Calculated properties

- α-cristobalite SiO$_{2}$(101) at a surface fluorine coverage of 4.9 nm⁻², N atom (bonded to 2 C and Si) of intact adsorbed SiMe2(NMe2)2, surface coverage 0.61 nm⁻²: PBEsol ΔSCF on r2SCAN+rVV10 geometries (remark: its lab check passed, but had no case like this) core-level N 1s binding energy (from the vacuum level of the adsorbate-free surface, calibrated to one measured line) 404.98 eV
- β-Si$_{3}$N$_{4}$(0001) slab capped with 6.0 NH$_{2}$/nm² and 6.0 NH/nm², etch step (*N)2SiF2 + PF5(g) → (*N)SiF3 + *N(PF4) (PF5 breaking the Si-N back bond; once the site has reacted with 1 HF; the site also has a dative bond to *NH2), 1.50 nm² surface cell: HSE06-D3(BJ)//r2SCAN+rVV10 calculated gap of the thin slab with its surface states (before the step) 4.40 eV, highest occupied level of the slab (before the step, relative to vacuum) -5.19 eV, lowest unoccupied level of the slab (before the step, relative to vacuum) -0.79 eV, calculated gap of the thin slab with its surface states (after the step, with any gaseous product gone) 4.75 eV, highest occupied level of the slab (after the step, with any gaseous product gone, relative to vacuum) -5.77 eV, lowest unoccupied level of the slab (after the step, with any gaseous product gone, relative to vacuum) -1.01 eV
- Si(100)-(2×1), with one Br on each dimer atom, after replacing 5.1 Br per nm² by F, reaction Br(surface) + 1/2 F2(g) → F(surface) + 1/2 Br2(g), 1.18 nm² cell: rev-vdW-DF2//r2SCAN+rVV10 (remark: r2SCAN+rVV10 missed its lab check on metals) mean reaction energy (from zero up to this coverage) -2.36 eV
- low-density amorphous InGaZnO$_{4}$ (5.24 g/cm³), In atom (neighbours O at 2.08, 2.08, 2.09, 2.20 and 2.28 Å; nearest metal Zn at 3.09 Å; 4.31 Å from the defect) at an O vacancy holding one H (charge 0; as H on metal; the missing O was bonded to 2 In and 2 Zn; nearest metals In at 2.0 Å, Zn at 2.2 Å, Zn at 2.2 Å, In at 2.2 Å and Ga at 2.7 Å): r2SCAN (remark: a learned potential made the glass; it may ionize in a larger cell; this form is never the stable one in HSE06) net s spin on the atom (in its PAW sphere) 0.005 electrons, net p spin on the atom (in its PAW sphere) 0.003 electrons, net d spin on the atom (in its PAW sphere) 0.001 electrons